First-principles data

AuAg₉InSn intermetallic in P4mm, under uniaxial strain of +1% in the [001] direction by PBE => volume 18.9 Å³/atom
Fe2RuPd in Pmmm by PBEsol => density 10.50 g/cm³, mean distance to the nearest neighbour 2.531 Å, lattice constant a 2.630 Å, lattice constant b 3.627 Å, lattice constant c 5.291 Å, mean distance from the Ru site to its 12 nearest neighbours 2.584 Å